First-principles data

Calculations on Li<sub>2</sub>ZnSiS<sub>4</sub> in #7 with DFT (r2SCAN) yield a r2SCAN Boltzmann-transport lattice thermal conductivity κ<sub>l</sub> along the best-conducting direction at 300 K of 8.08 W/m-K.
Calculations on NbI2Cl2 in Immm with r2SCAN+rVV10 yield a r2SCAN Boltzmann-transport lattice thermal conductivity κ<sub>l</sub> along the best-conducting direction at 300 K of 4.14 W/m-K.